Sr2Ag (I4/mcm), (101) facet, film 10.5 angstroms in thickness; DFT-r2SCAN; work function Φ: 2.56 eV
TaIr8 (I4/mmm), (100) facet, film 8.2 angstroms in thickness; BLYP; work function Φ: 4.14 eV
MgLa3Al, (001) film, thickness ≈ 11 Å, indexed as {110} in the underlying tetragonal cell; DFT-PBEsol; work function Φ: 3.27 eV
Nb2MnSi2 (P4/mbm), (100) facet, film 9.5 angstroms in thickness; r²SCAN+rVV10 (remark: not the ground state); work function Φ: 3.93 eV
Mn4Co3Ni (P4/mmm), (110) facet, film 10.0 angstroms in thickness; DFT-PBEsol; work function Φ: 4.79 eV
AuGa (P63/mmc), (11-20) facet, film 5.8 angstroms in thickness; DFT-r2SCAN; work function Φ: 4.39 eV
V5Ge (Cmmm), (100) surface, 10.3 Å film; HISS; work function Φ: 4.93 eV
Ta2NbWC4 (P4mm), (110) surface, 8.8 Å film; DFT-r2SCAN; work function Φ: 3.70 eV